Computed values

DFT-PBEsol run on rock-salt AmP, (001) surface plane, 11.3 Å thick finished: work function φ = 3.74 eV
BEEF-vdW run on Pt5Cu (Cmmm), (010) surface plane, 17.4 Å thick finished: work function φ = 5.82 eV
WC run on Ca3Zn2Ge4 (C2/m), (110) surface plane, 11.7 Å thick finished: work function φ = 2.91 eV
DFT-PBEsol run on CaPdBN (P4/nmm), (100) surface plane, 13.1 Å thick (remark: doubtful) finished: work function φ = 3.40 eV